Computed values

HSE run on C12H34Cl6O14Tb2 in P-1 (remark: 4f levels left out) finished: calculated minimum vertical gap between the valence and conduction bands = 6.96 eV
r²SCAN run on Au3Ag2Sr3 in Cmcm finished: silver 4d occupation number per atom = 9.9, E_F-referenced center of mass of the occupied Ag 4d partial DOS = -4.94 eV, gold 5d occupation number per atom = 9.9, E_F-referenced center of mass of the occupied Au 5d partial DOS = -4.52 eV
r2SCAN+rVV10 run on Y8AgGe3Te4 in R-3m finished: electronic DOS at the Fermi energy = 0.43 per eV per atom
r²SCAN run on FeZr in Pm-3m finished: fractional change in magnetic moment per fractional change in volume = 3.38, bulk modulus under hydrostatic loading = 123 GPa